We ran r²SCAN with HSE06 band edges on interstitial Mn in normal spinel Al2MgO4 (growth conditions chosen to minimise the dopant's formation energy, Mn chemical potential 0 eV referenced to the element) (remark: a lower state may be missing; an unsure finite-size correction; not checked against measurements) and found that its formation energy in the +4 charge state with the Fermi level at the valence band maximum is -7.33 eV and its formation energy in the +3 charge state with the Fermi level at the valence band maximum is -5.94 eV.
We ran DFT (r2SCAN) on an In atom (bonded to 6 O; 3.47 Å from the defect) at interstitial H (charge -1; as a hydroxyl; nearest metals Zn at 2.3 Å, In at 2.5 Å, In at 2.7 Å, In at 2.8 Å and In at 2.9 Å) in amorphous In-Zn oxide (In:Zn = 2:1) (remark: such values missed their lab check, which had only other elements; a learned potential made the glass; it may ionize in a larger cell; metals trap two of the electrons, and in HSE06 such forms are almost never as stable as charge +1) and found that its ¹¹⁵In quadrupolar coupling constant C_Q is 189 MHz and its electric-field-gradient (EFG) asymmetry η is 0.51.
When a Rh-for-Sb substitution in BiSbTe3 [P2/m] (atomically ordered alloy, growth limit most favourable to defect formation, rhodium and antimony chemical potentials of -1.4 and -0.27 eV, respectively, measured from the elements) is calculated with r²SCAN+rVV10 with HSE06 band edges (remark: an unsure finite-size correction; the defect may not keep this charge in a larger cell; not checked against measurements), the formation energy in the -1 charge state with the Fermi level at the valence band maximum is 1.82 eV and the formation energy in the -2 charge state with the Fermi level at the valence band maximum is 2.62 eV.
We ran TASK on r²SCAN geometries on MgZnO2 (Pmc21) with 12.5% of the Zn sites occupied by Al (2.6×10²¹ cm⁻³) (ordered alloy, periodically repeated neutral dopants, lattice constants fixed at the undoped r2SCAN values, no SOC) (remark: not checked against measurements) and found that its number of delocalised electrons contributed per dopant is 1.
When an Er-for-Li substitution in LiNbO3-type LiO3Ta (chemical potentials referenced to the elemental phases) is calculated with hybrid DFT (HSE06) (remark: the guest's 4f shell is frozen; not checked against measurements), the E_form (E_F at midgap) is -4.12 eV, the favoured charge state with the Fermi energy at the middle of the band gap is 2 e and the formation energy in the +2 charge state with the Fermi level at the valence band maximum is -9.55 eV.
When interstitial Zn in α-Ga2O3 [R-3c] (charge +2, no free-carrier scattering, averaged over directions) is calculated with r²SCAN + T-matrix and Boltzmann transport (remark: this method missed its lab check on dopants that give free carriers; the defect's scattering is probably a little low), the number density of defects degrading the 300 K lattice thermal conductivity by 10% is 4e+19 cm^-3 and the number density of defects degrading the 300 K lattice thermal conductivity by 50% is 7.2e+20 cm^-3.
We ran r²SCAN+rVV10 on the etch step (*Ge)2(*GeH)Ge(OH) + HCl(g) → (*Ge)(*GeH)GeCl(OH) + *GeH (HCl breaking the Ge-Ge back bond) on germanium (100)-(2×1) surface whose dimers each carry one OH and one H, with OH always on the same side of the row (at the Ge whose 2.45 Å bond ruptures, initially bound to O at 1.80 Å and to Ge at 2.44, 2.45 and 2.52 Å, lateral cell area 1.28 nm²) and found that its r(Ge–Cl) (newly formed bond, product) is 2.19 Å and its r(Ge–H) (newly formed bond, product) is 1.54 Å.
When an N atom (bonded to H, N and C; donating an H bond to O) of intact adsorbed benzotriazole on monoclinic ZrO2(-111) hydroxylated to 4.5 bridged OH groups/nm² (adsorbate coverage of 0.75 per nm²) is calculated with HSE06 ΔSCF on r²SCAN+rVV10 geometries (remark: not checked against measurements; at best metastable, as a reacted form is lower; a bond of the surface opens), the core-level N 1s binding-energy shift (relative to N bonded to H, C and N in gaseous benzotriazole) is -1.50 eV.